{"formula": "In/SiGe(110) Schottky junction", "xc": "r²SCAN with HSE06 band edges", "electron barrier [eV]": 0.881, "hole barrier [eV]": 0.153}
{"formula": "bcc Li(111) on top of L12 CuAu3(111)", "xc": "r²SCAN+rVV10", "work of separation [J/m²]": 2.27, "shortest distance across [Å]": 2.48, "contact potential [eV]": -2.27}
{"formula": "R-3m KHoS2(0001) on Cmcm Ta3N5(001)", "xc": "r²SCAN+rVV10", "work of separation [J/m²]": 0.703, "shortest distance across [Å]": 2.64, "interface dipole [eV]": -2.95}
{"formula": "P21212 Pd7Se4(010) on R3m GeTe(11-20)", "xc": "r²SCAN+rVV10", "shortest distance across [Å]": 2.43, "interface dipole [eV]": 0.0819}
{"formula": "rutile IrO2(101) on top of hexagonal Ru(10-10), coincidence cell 2", "xc": "r²SCAN+rVV10", "work of separation [J/m²]": 4.15, "shortest distance across [Å]": 2.10, "contact potential [eV]": 0.630}
{"formula": "hcp Os(0001) on top of hexagonal Ta2GaC(0001)", "xc": "r²SCAN+rVV10", "work of separation [J/m²]": 6.36, "shortest distance across [Å]": 2.59, "contact potential [eV]": 0.434}
{"formula": "PbFCl-type BaHBr(101)/cubic AlAs(110) heterointerface", "xc": "r²SCAN+rVV10 with HSE06 band edges", "valence offset (film less substrate) [eV]": -2.15, "conduction offset (film less substrate) [eV]": -0.0469}
{"formula": "monoclinic Nb2Se3(10-1) on top of hexagonal Ru(0001)", "xc": "r²SCAN+rVV10", "work of separation [J/m²]": 1.91, "shortest distance across [Å]": 2.45, "contact potential [eV]": -0.305}
{"formula": "interface between Zn3Co and HfO2", "xc": "DFT-r2SCAN", "remark": "a learned potential made the glass", "work function of the parted electrode [eV]": 4.06, "unrelaxed work of separation [J/m²]": 0.984}
{"formula": "orthorhombic MoO3(100)/trigonal CaI2(0001) heterointerface", "xc": "r²SCAN+rVV10 with HSE06 band edges", "valence offset (film less substrate) [eV]": -2.59, "conduction offset (film less substrate) [eV]": -3.66}
{"formula": "ScGe on Ge(001)", "xc": "r²SCAN with HSE06 band edges", "electron barrier [eV]": 0.416, "hole barrier [eV]": 0.237}
{"formula": "rhombohedral YOF(0001) on top of rhombohedral NaYS2(0001)", "xc": "r²SCAN+rVV10", "work of separation [J/m²]": 0.598, "shortest distance across [Å]": 2.50, "interface dipole [eV]": 1.55}
{"formula": "tetragonal WSi2(001)/trigonal ZrSe2(0001) Schottky contact", "xc": "r²SCAN+rVV10 with HSE06 band edges", "remark": "this method failed a lab check: a barrier's change between two metals on one substrate", "electron barrier [eV]": 0.151, "hole barrier [eV]": 0.695}
{"formula": "junction between GaAs and InxGa1−xP (x = 0.8125), strained to GaAs (001)", "xc": "HSE06 + spin-orbit coupling", "electron barrier from the first layer into the second [eV]": -0.0841, "hole barrier from the first layer into the second [eV]": 0.344, "computed first layer's gap [eV]": 1.30, "computed second layer's gap [eV]": 1.56}
{"formula": "AlP/AlAs0.5P0.5 on AlAs0.5P0.5(001)", "xc": "HSE06 + spin-orbit coupling", "electron barrier from the first layer into the second [eV]": 0.222, "hole barrier from the first layer into the second [eV]": -0.215, "computed first layer's gap [eV]": 2.05, "computed second layer's gap [eV]": 2.06}
{"formula": "cubic AlAs(111)B/rhombohedral Bi2Se3(0001) heterointerface, coincidence cell 2", "xc": "r²SCAN+rVV10 with HSE06 band edges", "valence offset (film less substrate) [eV]": 0.683, "conduction offset (film less substrate) [eV]": 2.44}
{"formula": "fcc Au(110)/rhombohedral Ba3W2O9(01-12) Schottky contact", "xc": "r²SCAN+rVV10 with HSE06 band edges", "remark": "this method failed a lab check: a barrier's change between two metals on one substrate", "electron barrier [eV]": 1.87, "hole barrier [eV]": 3.05}
{"formula": "junction between InxGa1−xP (x = 0.125) and AlP1−xSbx (x = 0.1875), strained to AlAs0.125P0.875 (110)", "xc": "HSE06 + spin-orbit coupling", "electron barrier from the first layer into the second [eV]": -0.694, "hole barrier from the first layer into the second [eV]": -0.166, "computed first layer's gap [eV]": 2.19, "computed second layer's gap [eV]": 1.33}
{"formula": "P6/mmm NbB2(10-11) on Fm-3m PbSe(110)", "xc": "r²SCAN+rVV10", "shortest distance across [Å]": 2.02, "interface dipole [eV]": 0.285}
{"formula": "vertical GeSe/HfNBr heterostructure of monolayers", "xc": "HSE06 with r²SCAN's spin-orbit shift", "computed lower sheet's gap [eV]": 2.97, "computed upper sheet's gap [eV]": 1.82}
{"formula": "tetragonal Sr4As2O(001)/hexagonal WSe2(0001) heterointerface", "xc": "r²SCAN+rVV10 with HSE06 band edges", "valence offset (film less substrate) [eV]": 0.821, "conduction offset (film less substrate) [eV]": 1.15}
{"formula": "MoTi", "sg": "Cmmm", "xc": "DFT-r2SCAN", "shear modulus [GPa]": 42, "Young's modulus [GPa]": 117}
{"formula": "W(110) coating on rock salt-structured SrO(001)", "xc": "r²SCAN+rVV10 with HSE06 band edges", "electron barrier [eV]": 1.57}
{"formula": "junction between Hg0.125Zn0.8125Mg0.0625Te and In0.125Al0.125Ga0.75Sb, strained to GaSb (110)", "xc": "HSE06 + spin-orbit coupling", "hole barrier from the first layer into the second [eV]": -0.675, "computed first layer's gap [eV]": 1.62, "computed second layer's gap [eV]": 0.645}
{"formula": "tetragonal Cu2ZnSiTe4(001)/zinc-blende AlSb(110) heterointerface", "xc": "r²SCAN+rVV10 with HSE06 band edges", "valence offset (film less substrate) [eV]": 0.0964, "conduction offset (film less substrate) [eV]": -0.579}
{"formula": "interface between IrMo and ZrO2", "xc": "DFT-r2SCAN", "remark": "a learned potential made the glass", "work function of the parted electrode [eV]": 4.31, "unrelaxed work of separation [J/m²]": 2.93}
{"formula": "cubic K2PtCl6(110) on top of cubic RbBr(110), coincidence cell 2", "xc": "r²SCAN+rVV10", "work of separation [J/m²]": 0.378, "shortest distance across [Å]": 3.27, "interface dipole [eV]": 0.464}
{"formula": "HfMoP", "sg": "P-62m", "xc": "DFT-r2SCAN", "bulk modulus [GPa]": 216}
{"formula": "junction between Si1−xGex (x = 0.71875) and Si, strained to Si0.75Ge0.25 (001)", "xc": "HSE06 + spin-orbit coupling", "electron barrier from the first layer into the second [eV]": -0.417, "hole barrier from the first layer into the second [eV]": 0.628, "computed first layer's gap [eV]": 0.750, "computed second layer's gap [eV]": 0.961}
{"formula": "Pm-3m LaMg(100) on Pm-3m RbCaF3(100)", "xc": "r²SCAN+rVV10", "remark": "this method failed a lab check: work of separation", "work of separation [J/m²]": 0.583}
{"formula": "orthorhombic V6Si5(010)/orthorhombic Ca2Ge(001) Schottky contact", "xc": "r²SCAN+rVV10 with HSE06 band edges", "remark": "this method failed a lab check: a barrier's change between two metals on one substrate", "electron barrier [eV]": 0.679, "hole barrier [eV]": 0.0159}
{"formula": "cubic CuBr(110) on top of cubic Ar(100), coincidence cell 2", "xc": "r²SCAN+rVV10", "work of separation [J/m²]": 0.0882, "shortest distance across [Å]": 3.60, "interface dipole [eV]": 0.0564}